Simulation summary

Task: estimate the r2SCAN with semicore states result for a Zn atom (bonded to 4 O at 1.88 to 2.01 Å) in InGaZnO4 in the amorphous state (sample 2, generated by quenching, no defect introduced) (remark: such values missed their lab check; a learned potential made the glass).
Answer: C_Q (e²qQ/h) of ⁶⁷Zn 20.2 MHz